Simulation summary

bare RuAl(110), surface Ru atom (bonded to 6 Al and 4 Ru, and to Cl of the adsorbate; level with the adsorbate-free surface's top heavy atom; one of 2 alike) beside reacted SOCl2 (split into OS (on Al and Ru) and 2 × Cl (on Al and Ru)), coverage 1.00 per nm² by r2SCAN ΔSCF on r2SCAN+rVV10 geometries (remark: its lab check passed, but had no case like this; other products may be lower) => Ru 3d5/2 core-level shift with respect to the substrate line -0.03 eV, ΔBE_initial(Ru 3d5/2) vs. substrate peak 0.08 eV, final-state contribution to the Ru 3d5/2 core-level shift relative to the substrate peak -0.11 eV